Al3Sc [Pm-3m], Br trapped at a vacancy of Sc, Br next to 12 Al, including the vacancy's formation, Br taken from HBr with release of H2, removed Sc referred to the pure element
functional: r²SCAN+rVV10 on rescaled r²SCAN geometries
remark: not checked against measurements
solution energy (without zero-point energy): 4.70 eV
solution energy (with zero-point energy from r2SCAN): 4.70 eV

molybdenum disilicide [I4/mmm, tetragonal], S in an interstitial position (S_i), preferred site, S with 3 Si and 3 Mo as neighbors, host Si displaced from regular lattice positions, H2S as S source and H2 as by-product
functional: RPBE on rescaled r²SCAN geometries
remark: not checked against measurements
solution energy (without zero-point energy): 6.56 eV
solution energy (with zero-point energy from r2SCAN): 6.50 eV

platinum dialuminide [Fm-3m, cubic], Zr substituting for Al (Zr_Al), chemical potentials bounded by the elemental phases or spontaneous vacancy formation, competing compounds not considered
functional: optB86b-vdW on r²SCAN geometries
remark: not checked against measurements
solution energy (Pt-rich, Zr from bulk Zr): -0.81 eV
solution energy (Al-rich, Zr from bulk Zr): 0.52 eV

dititanium nitride [P42/mnm, tetragonal], In in an interstitial position (In_i)
functional: r²SCAN
remark: not checked against measurements; a lower, disordered structure isn't counted
solution energy (against bulk In): 6.77 eV

interstitial metal atom, Mo, in a-SiN:H with hydrogen concentration of 20 at.%, charge state +1, E_F at midgap, averaged over the lowest-energy site of each cell
functional: DD-PBE0 on r²SCAN geometries
remark: not checked against measurements; the glass is a bond-switching model
solution energy (against a free Mo atom): -2.92 eV

interstitial Ir in amorphous Al2SiO5, in the 0 charge state, mean over the most stable site of each cell
functional: DD-PBE0 on r²SCAN geometries
remark: not checked against measurements; a learned potential made the glass
solution energy (against a free Ir atom): -2.24 eV

RuTi [Pm-3m], Mg on Ru's site
functional: PBEsol on r²SCAN geometries
remark: not checked against measurements
solution energy (against bulk Mg and bulk Ru): 2.20 eV

titanium tantalum nitride (TiTaN2) [I41/amd, tetragonal], Zn substituting for N (Zn_N), alloy with an ordered atomic arrangement
functional: RPBE on r²SCAN geometries
remark: not checked against measurements
solution energy (against bulk Zn and N2): 5.97 eV

interstitial Ga in amorphous Ta3N5, charge state +3, E_F at midgap, averaged over the lowest-energy site of each cell
functional: DD-PBE0 on r²SCAN geometries
remark: not checked against measurements; a learned potential made the glass
solution energy (against a free Ga atom): -4.50 eV

Ru-Al compound Ru2Al3 [I4/mmm, tetragonal], B in an interstitial position (B_i), minimum-energy position, 2 Al and 4 Ru around B, α-B (rhombohedral) as the reservoir
functional: r²SCAN
remark: not checked against measurements
solution energy (without zero-point energy): 1.01 eV

tantalum nitride (Ta5N6) [P63/mcm, hexagonal], F trapped at a vacancy of N, F coordinated by 4 Ta and 4 N, vacancy formation energy included, F referenced to F2 gas and removed N to elemental N
functional: r²SCAN+rVV10 on rescaled r²SCAN geometries
remark: not checked against measurements; the real crystal is probably full of vacancies, unlike this ideal one
solution energy (without zero-point energy): -0.43 eV
solution energy (with zero-point energy from r2SCAN): -0.41 eV

trimolybdenum silicide [Pm-3n, cubic], Co substituting for Mo (Co_Mo)
functional: optB86b-vdW on r²SCAN geometries
remark: not checked against measurements
solution energy (against bulk Co and bulk Mo): 1.08 eV

purple plague [Fm-3m, cubic], Sn substituting for Au (Sn_Au), chemical potentials bounded by the elemental phases or spontaneous vacancy formation, competing compounds not considered
functional: RPBE on r²SCAN geometries
remark: not checked against measurements
solution energy (Au-rich, Sn from bulk Sn): 2.14 eV
solution energy (Al-rich, Sn from bulk Sn): 0.88 eV

Sc-Al compound ScAl [Pm-3m, cubic], vanadium substituting for Sc
functional: optB86b-vdW on r²SCAN geometries
remark: not checked against measurements
solution energy (against bulk V and bulk Sc): 1.53 eV

interstitial Rh in amorphous SrTiO3, charge state +3, E_F at midgap, averaged over the lowest-energy site of each cell
functional: DD-PBE0 on r²SCAN geometries
remark: not checked against measurements; a learned potential made the glass
solution energy (against a free Rh atom): -2.90 eV

diniobium nitride [P-31m, trigonal], Bi substituting for N (Bi_N), lowest-energy inequivalent site, rich limits bounded by the elemental phases or spontaneous vacancy formation, competing compounds not considered
functional: PBEsol on r²SCAN geometries
remark: not checked against measurements
solution energy (Nb-rich, Bi from bulk Bi): 7.61 eV
solution energy (N-rich, Bi from bulk Bi): 10.83 eV

titanium disilicide [Fddd, orthorhombic], Cr substituting for Si (Cr_Si)
functional: RPBE on r²SCAN geometries
remark: not checked against measurements
solution energy (against bulk Cr and bulk Si): 1.73 eV

titanium aluminum carbide (Ti2AlC) [P63/mmc, hexagonal], Ar trapped at a vacancy of Ti, Ar in a 5Ti+7Al shell, one Al atom on an Ti site, vacancy-formation cost included, Ar gas and elemental Ti as reservoirs
functional: PBEsol on rescaled r²SCAN geometries
remark: not checked against measurements
solution energy (without zero-point energy): 6.22 eV
solution energy (with zero-point energy from r2SCAN): 6.25 eV

niobium trialuminide [I4/mmm, tetragonal], Y substituting for Nb (Y_Nb), chemical potentials bounded by the elemental phases or spontaneous vacancy formation, competing compounds not considered
functional: PBEsol on r²SCAN geometries
remark: not checked against measurements
solution energy (Nb-rich, Y from bulk Y): 1.12 eV
solution energy (Al-rich, Y from bulk Y): -0.58 eV

interstitial Ti in amorphous SiO2, in the 0 charge state, mean over the most stable site of each cell
functional: PBEsol on r²SCAN geometries
remark: not checked against measurements; a learned potential made the glass
solution energy (against bulk Ti): 1.96 eV
solution energy (against a free Ti atom): -3.87 eV

Ta2AlC [P63/mmc], Mn on Al's site
functional: RPBE on r²SCAN geometries
remark: not checked against measurements
solution energy (against bulk Mn and bulk Al): 0.89 eV

an extra W atom in amorphous SiO2, charge 0, mean over cells' lowest sites
functional: HSE06 on r²SCAN geometries
remark: not checked against measurements; a learned potential made the glass
solution energy (against a free W atom): -1.88 eV

niobium carbide [Fm-3m, cubic], Zn substituting for Nb (Zn_Nb), chemical potentials bounded by the elemental phases or spontaneous vacancy formation, competing compounds not considered
functional: optB86b-vdW on r²SCAN geometries
remark: not checked against measurements
solution energy (Nb-rich, Zn from bulk Zn): 2.83 eV
solution energy (C-rich, Zn from bulk Zn): 2.70 eV

Ir-Al compound IrAl [Pm-3m, cubic], Fe substituting for Ir (Fe_Ir)
functional: RPBE on r²SCAN geometries
remark: not checked against measurements; may not be converged with the cell's size
solution energy (against bulk Fe and bulk Ir): 0.68 eV